Calculated properties

- Cr4AlB6 (space group Cmmm): r2SCAN meta-GGA rms displacement along one axis at 298 K (Cr) 0.050 Å, rms displacement along one axis at 298 K (Al) 0.063 Å, rms displacement along one axis at 298 K (B) 0.059 Å
- Ca2Bi2Se5 (space group P-3m1): r²SCAN+rVV10 rms displacement along one axis at 298 K (Ca) 0.097 Å, rms displacement along one axis at 298 K (Bi) 0.110 Å, rms displacement along one axis at 298 K (Se) 0.099 Å
- Rb7NaSi8 (space group Pa-3): r2SCAN meta-GGA rms displacement along one axis at 298 K (Rb) 0.203 Å, rms displacement along one axis at 298 K (Na) 0.169 Å, rms displacement along one axis at 298 K (Si) 0.151 Å
- HfGeTe4 (space group Cmc21): r²SCAN+rVV10 rms displacement along one axis at 298 K (Hf) 0.090 Å, rms displacement along one axis at 298 K (Ge) 0.102 Å, rms displacement along one axis at 298 K (Te) 0.105 Å
- Ca3Al3SbSi2O14 (space group P321): r2SCAN meta-GGA rms displacement along one axis at 298 K (Ca) 0.097 Å, rms displacement along one axis at 298 K (Al) 0.073 Å, rms displacement along one axis at 298 K (Sb) 0.063 Å, rms displacement along one axis at 298 K (Si) 0.073 Å, rms displacement along one axis at 298 K (O) 0.095 Å
- Ba2Ho(BO3)2Cl (space group P21/m): r2SCAN meta-GGA rms displacement along one axis at 298 K (Ba) 0.098 Å, rms displacement along one axis at 298 K (Ho) 0.072 Å, rms displacement along one axis at 298 K (B) 0.083 Å, rms displacement along one axis at 298 K (O) 0.103 Å, rms displacement along one axis at 298 K (Cl) 0.142 Å
- CaSbAsO6 (space group P-31c): r2SCAN meta-GGA rms displacement along one axis at 298 K (Ca) 0.081 Å, rms displacement along one axis at 298 K (Sb) 0.062 Å, rms displacement along one axis at 298 K (As) 0.062 Å, rms displacement along one axis at 298 K (O) 0.079 Å
- Ba3Ge6O12N2 (space group P-3): r2SCAN meta-GGA rms displacement along one axis at 298 K (Ba) 0.108 Å, rms displacement along one axis at 298 K (Ge) 0.079 Å, rms displacement along one axis at 298 K (O) 0.108 Å, rms displacement along one axis at 298 K (N) 0.095 Å
- LaP5O14 (space group P2_1/c): r2SCAN meta-GGA rms displacement along one axis at 298 K (La) 0.076 Å, rms displacement along one axis at 298 K (P) 0.083 Å, rms displacement along one axis at 298 K (O) 0.120 Å
- TaMnFeGe (space group F-43m): r2SCAN meta-GGA rms displacement along one axis at 298 K (Ta) 0.049 Å, rms displacement along one axis at 298 K (Mn) 0.053 Å, rms displacement along one axis at 298 K (Fe) 0.055 Å, rms displacement along one axis at 298 K (Ge) 0.059 Å
- DyCo2Si2 (space group I4/mmm): r2SCAN meta-GGA rms displacement along one axis at 298 K (Dy) 0.065 Å, rms displacement along one axis at 298 K (Co) 0.059 Å, rms displacement along one axis at 298 K (Si) 0.063 Å
- NaBeSb (space group P63/mmc): r2SCAN meta-GGA rms displacement along one axis at 298 K (Na) 0.155 Å, rms displacement along one axis at 298 K (Be) 0.114 Å, rms displacement along one axis at 298 K (Sb) 0.105 Å